crystal, space group, system, theory, remark, result
"SnSSe-on-ZrSe2 bilayer with the SnSSe layer ordered Se-Sn-S upward, in the intermediate stacking midway between AbC AcB and AbC BaC", -, "sites labeled bottom to top, uppercase for anions and lowercase for cations, strained to the same lattice parameter", optB86b-vdW, not checked against measurements, change in electrostatic potential from the bottom vacuum to the top vacuum -295.8 mV
"AlN(10-10), with one NH2 on each top Al and one H on each top N", -, "C atom (in C2H8AlN2; bonded to 3 H and C) of the adsorbed product of the step N-AlEt2* + N2H4 → N-AlEt(NHNH2)* + C2H6 (earlier: AlEt3 monomer binds at N-H and loses Et as C2H6), coverage 1.08 per nm²", HSE06 ΔSCF on r2SCAN+rVV10 geometries, not checked against measurements; the product may have lower forms, ΔE_B(C 1s) relative to C bound to 3 H and C in the free Al(C2H5)3 molecule -1.41 eV
amorphous 1:3:2 indium-gallium-zinc oxide, -, "O atom (neighbours Ga at 1.89 Å (which has 5 O), Zn at 1.99 Å (4 O), Zn at 1.99 Å (4 O), Zn at 2.00 Å (4 O)), quenched structure 8, no defects", HSE06 ΔSCF on r2SCAN geometries, not checked against measurements; a learned potential made the glass, "E_B(O 1s) − ⟨E_B(O 1s, defect-free film)⟩ -0.24 eV"
O vacancy in the interfacial region between an amorphous Al2O3 film and the ZnO(11-20) substrate, -, "d_int = 0.6 Å in ZnO (interface #2), 1NN shell: 1 Al, 3 Zn", HSE06, one site in one model; this method missed its lab check; includes rebonding, ΔQ (+2/0) 11.7 amu^½ Å
Si at the Σ19 (331)[1-10] symmetric tilt grain boundary in fcc Cu, -, "on Cu sites, solute coverage 0.9 atoms/nm²", PBEsol + Landauer transport, the same calculation in r2SCAN missed its lab check on pure metals' clean boundaries; may not be converged, excess specific resistance relative to the clean boundary 0.002 fΩ m²; AR 0.254 fΩ m²; average probability of electron reflection 22.7 %; Landauer conductance per unit cross-sectional area 0.8945 ×10¹⁵ S/m²
h-BN, -, "(N_B + Be_B) complex, at the measured lattice, charge +1, atom: Be with 3 N at 1.52 to 1.62 Å, part of the defect", r2SCAN, -, ground-state q_Bader(Be) 1.66 e
amorphous 1:2:1 indium-gallium-zinc oxide, -, "O atom (bonded to 3 Ga; 1.70 Å from the defect) at interstitial H (charge -1; as a hydroxyl; nearest metals Zn at 2.5 Å, Zn at 2.5 Å, Ga at 2.6 Å, Ga at 2.6 Å and Ga at 2.9 Å)", LAK on r2SCAN geometries, "such values missed their lab check; a learned potential made the glass; metals trap two of the electrons, and in HSE06 such forms are almost never as stable as charge +1; includes a lasting rearrangement of the glass", ¹⁷O quadrupolar coupling constant C_Q 4.47 MHz
wurtzite BeO, P63mc, "B on Be's site, net spin 0 μB at charge -1 and 1 μB at charge -2", HISS, it has rearranged away from the named sites; one charge is never the lowest (negative U); such values missed their lab check, "vertical optical ionization energy, electron to the conduction band, initial charge state -2 4.04 eV; E_em^vert (h⁺ capture, initial q = -2) 6.81 eV"
CH3CH2I* → CH3CHI* + H* on Mo(110) precovered with 10.7 O/nm², -, slab cell with a surface area of 1.12 nm², harmonic transition-state theory on RPBE//rev-vdW-DF2, "the layer has a lower arrangement that the search missed; the layer rearranges into a higher form than its reference, and a lower one may exist; further bonds break past the saddle", "log10(k_1/s⁻¹), forward step, T = 200 °C -3.0; log10(k_1/s⁻¹), forward step, T = 300 °C -0.3; log10(k_1/s⁻¹), forward step, T = 400 °C 1.6"
non-crystalline In-Zn oxide of metal composition In:Zn = 2:1, -, "In atom (neighbours O at 2.01, 2.10, 2.11 and 2.13 Å; nearest metal In at 3.19 Å; 2.47 Å from the defect) at an O vacancy (charge +2; the missing O was bonded to 4 In; nearest metals In at 2.3 Å, In at 2.4 Å, In at 2.5 Å, In at 2.8 Å and Zn at 3.4 Å)", LAK on r2SCAN geometries, "such values missed their lab check, which had only other elements; a learned potential made the glass", ¹¹⁵In nuclear quadrupole coupling constant (C_Q) -222 MHz; asymmetry parameter η of the electric field gradient tensor 0.88
substitutional Te on the S sublattice next to an adjacent V_S in the same S sublayer of unsupported monolayer 2H-WS2, -, -, r2SCAN+rVV10, not checked against measurements, pair binding energy (energy released on pairing) for neutral pair from neutral constituents 0.06 eV
α-Al2O3, -, "point defect C_O, μ_tot(q = +4) = 0 μB, μ_tot(q = +3) = 1 μB", r2SCAN, it has rearranged away from the named sites; the same atoms are lower as another defect; an unsure charge correction; such values missed their lab check, "ΔE_rel at q = +4, initial geometry q = +3 1.49 eV; mean number of phonons emitted (Huang–Rhys factor) on relaxing in charge state +4 from the charge +3 geometry 23; effective phonon energy ħΩ in charge state +4, along the +4/+3 configuration coordinate 56 meV; ΔE_rel at q = +3, initial geometry q = +4 1.81 eV; mean number of phonons emitted (Huang–Rhys factor) on relaxing in charge state +3 from the charge +4 geometry 27; effective phonon energy ħΩ in charge state +3, along the +4/+3 configuration coordinate 61 meV"
AlSb, F-43m, Ti on Al's site, HSE06, "unreliable, as a larger cell changes the relaxation energy greatly; this method missed its lab check on levels", structural relaxation energy after a defect of charge -1 captures a hole 0.09 eV
non-crystalline Ga-Zn oxide of metal composition Ga:Zn = 5:1, -, "O atom (bonded to 3 Ga at 1.91 to 2.05 Å), quenched structure 4, no defects", HSE06 on r2SCAN geometries, such values missed their lab check; a learned potential made the glass, ¹⁷O quadrupolar coupling constant C_Q 4.59 MHz
wurtzite GaN, P6_3mc, "(Be_i + Fe_Ga) complex, charge +1, spin 2, about Cs symmetry, nucleus: Ga with 4 N at 1.92 to 1.96 Å, 3.23 Å from the atom with the most spin", DD-PBE0 on HSE06 geometries, the isotropic part lacks core polarization, isotropic hyperfine parameter a(⁶⁹Ga) 13.4 MHz; ⁶⁹Ga anisotropic hyperfine parameter b (A∥ = a + 2b) 1.15 MHz
"wet-etch step in which aqueous NH2OH, reacting through its O, breaks the Si-O bond of SiF3-OSiH3 (cluster model for SiO2)", -, "3 additional explicit water molecules, 1 M etchant, associative mechanism", DLPNO-CCSD(T)/CBS//B3LYP-D4 plus ωB97M-V/SMD solvation, this method missed its lab check; the change with temperature is unreliable, log10 of the per-bond transition state theory rate in s⁻¹ at 80 °C in 1 M etchant 4.9